compound & symmetry & functional & ε′(633 nm) & dielectric loss factor ε″ at 633 nm wavelength \\
\hline
Y$_{3}$PtGa$_{3}$Ge$_{2}$ & P$\bar{6}$2m, hexagonal & DFT-r2SCAN & 8.8 & 23 \\
V$_{3}$Ru & Cmcm, orthorhombic & DFT-r2SCAN & -2.3 & 36 \\